First-principles data

Ba4AuIn2 (space group I4/mmm) by r²SCAN → principal EFG component V_zz at the Au site -5.74 ×10²¹ V/m², Au quadrupolar asymmetry parameter η_Q 0.00
Li1 N2 P1 (space group I-42d) by r²SCAN → n_o 1.986, refractive index n_c (E ∥ c) 2.032
Cu1 H6 Ir1 K2 (space group P-3m1), 193Ir Mössbauer spectrum by r²SCAN → ΔE_Q(Ir) 0.05 mm/s, principal EFG component V_zz at the Ir site 0.31 ×10²¹ V/m², Ir quadrupolar asymmetry parameter η_Q 0.00
Ba1 Pd1 Pt1 Sn1 (space group R3m) by r²SCAN → principal EFG component V_zz at the Pt site 24.8 ×10²¹ V/m², Pt quadrupolar asymmetry parameter η_Q 0.00
Al12 Eu3 Rh4 (space group P63/mmc) by r2SCAN+U → Curie-Weiss temperature θ_CW 119 K
Al2 K2 O7 Sb2 (space group P-3m1), at 300 K by r²SCAN → phononic part of the thermal conductivity 2.5 W/(m K), lattice contribution to thermal conductivity in the isotopically pure limit 2.5 W/(m K), lattice thermal conductivity κ_L for 100 nm grains 2.2 W/(m K), lattice thermal diffusivity α_L 1.3 mm²/s, heat-capacity-weighted mean anharmonic linewidth relative to frequency (%) 4.1
Mg1 Nb2 O4 (space group Pbcm) by HSE06 + spin-orbit coupling → relaxation-time-normalized electrical conductivity of the undoped crystal parallel to the a axis at 900 K 3e-05 ×10¹⁸ per Ω m s, σ_b/τ (undoped, 900 K) 3e-05 ×10¹⁸ per Ω m s, undoped electrical conductivity over relaxation time along the c axis at 900 K 3.1e-05 ×10¹⁸ per Ω m s
thallium aluminum molybdate (space group P-3m1), mobile holes (h⁺) by HSE06 + spin-orbit coupling → Seebeck coefficient α for a doping density of 1e+18/cm³ at 600 K 773 uV/K, Seebeck coefficient α for a doping density of 1e+19/cm³ at 600 K 575 uV/K, Seebeck coefficient α for a doping density of 1e+20/cm³ at 600 K 377 uV/K, Seebeck coefficient α for a doping density of 1e+21/cm³ at 600 K 183 uV/K
Au1 La1 Sb2 (space group P4/nmm) by PBE → bulk modulus 65 GPa
In1 Y1 (space group Cmcm) by r²SCAN → T_C 46 K, spin wave stiffness parameter D_sw 968 meV Å², exchange stiffness A 1.4 pJ/m
K3 N11 P6 (space group P4132), barium replacing potassium, site 8c at 0.75 0.75 0.75 by r2SCAN with HSE06 band edges → E(−/+) - E_VBM 3.90 eV, E_CBM - E(−/+) 1.50 eV, E(3−/−) - E_VBM 5.18 eV, E_CBM - E(3−/−) 0.21 eV
Ba5 In4 S7 Te4 (space group Imm2) by r2SCAN + spin-orbit coupling → σ_b/τ (undoped, 900 K) 6.6e-05 ×10¹⁸ per Ω m s
O4 Pd3 Sr1 (space group Pm-3n) by HSE06 + spin-orbit coupling → intrinsic carrier concentration n_i at T = 300 K 1.6e+17 cm⁻³, intrinsic carrier concentration n_i at T = 600 K 5.7e+18 cm⁻³, intrinsic carrier concentration n_i at T = 900 K 2.5e+19 cm⁻³
Co1 Fe1 Ti6 (space group I4/mmm) by r2SCAN + spin-orbit coupling → iron orbital moment m_orb for S ∥ c 0.020 μ_B, local orbital moment on Fe for spin quantisation along the a axis 0.022 μ_B
amorphous CoZr (atomic ratio Co:Zr = 80:20) by r²SCAN (remark: a learned potential made the glass; the density missed its lab check) → modulus of elasticity 117.677 GPa, mean coordination by solid-angle shells 12.540, mean bond length by solid-angle shells 2.655 Å
BaScSn (space group P4/nmm) by r²SCAN → mean-field ordering temperature 564 K, Curie-Weiss temperature θ_CW 514 K
dilithium acetylide (space group Immm), at 300 K by r²SCAN → phonon frequency at 50% of cumulative κ_lat (grain size 100 nm) 177 cm^-1
Fe1 Pt4 (space group I4/m) by r²SCAN → principal EFG component V_zz at the Pt site -3.11 ×10²¹ V/m², Pt quadrupolar asymmetry parameter η_Q 0.79
YNi2Si (space group Pnma), neutral Si vacancy, Si-rich by r²SCAN (remark: ends as Ni on Si's site beside a vacancy of Ni) → variation of the total magnetic moment 0.0 μ_B
Ba3 S2 (space group R-3m) by r2SCAN+rVV10 → plasma frequency 1.65 eV, r.m.s. Fermi speed 2.65 ×10⁵ m/s, electrical resistivity times electron MFP 49.2 ×10⁻¹⁶ Ω m², lowest free-carrier plasma energy 0.91 eV, highest plasma frequency ω_p in any direction 1.91 eV, ρλ along the most favorable axis 36.7 ×10⁻¹⁶ Ω m²
P42/nmc HfO2(001) on C2/m In2Ge2O7(010) by r2SCAN+rVV10 with HSE06 band edges → ΔE_v (film relative to the substrate) -0.04 eV, ΔE_c (film relative to the substrate) 2.39 eV
B2 O5 Th1 (space group C2/c), at 300 K by r²SCAN → median mean free path Λ of thermal energy carriers 18 nm
Hg2 Na3 O6 Pd1 (space group C2/m) by HSE06 → largest sphere-integrated O moment magnitude 0.24 μ_B, largest sphere-integrated Hg moment magnitude 0.14 μ_B
amorphous Mo–Nb (67 at.% Mo and 33 at.% Nb) by r²SCAN (remark: a learned potential made the glass) → modulus of elasticity 110.949 GPa
Be1 Cd4 Se5 (space group I-4) by r2SCAN+rVV10 → root-mean-square displacement of Cd along one axis at 298 K 0.136 Å, root-mean-square displacement of Be along one axis at 298 K 0.115 Å, root-mean-square displacement of Se along one axis at 298 K 0.114 Å
Ca1 N1 (space group C2/m), at 300 K by r²SCAN → four-phonon percentage of the total scattering rate of heat-carrying phonons 4
Mo2Si4O7(PO4)4 (space group P-1), at 300 K by r2SCAN+U → median lifetime of the phonons responsible for heat conduction along the easiest heat-flow direction 0.97 ps
Bi2 Ho1 K3 Se6 (space group C2/m) by HSE06 (remark: 4f levels left out) → calculated SOC-corrected band gap 1.89 eV, calculated minimum direct band gap with spin-orbit coupling 1.97 eV
Ga2 Ir2 Ta2 Zr1 (space group R-3m), 193Ir Mössbauer spectrum by r²SCAN → ΔE_Q(Ir) 1.42 mm/s, principal EFG component V_zz at the Ir site 9.18 ×10²¹ V/m², Ir quadrupolar asymmetry parameter η_Q 0.00
C1 Ca1 Cs1 F1 O3 (space group P-62m), at 300 K by r²SCAN → lattice thermal conductivity κ_L of an individual 100 nm crystallite along the c axis 2.3 W/(m K)
CdSO4·H2O (space group P21/c), H vacancy, site 4e at 0.43 0.07 0.3 by r2SCAN with HSE06 band edges → number of unpaired electrons in the +1 charge state 0.00, number of unpaired electrons in the 0 charge state 1, number of unpaired electrons in the -1 charge state 0.00
N2 O1 Sr1 W1 (space group P1) by HSE06 + spin-orbit coupling → ratio of electrical conductivity to relaxation time at 600 K without doping 1.2e-05 ×10¹⁸ per Ω m s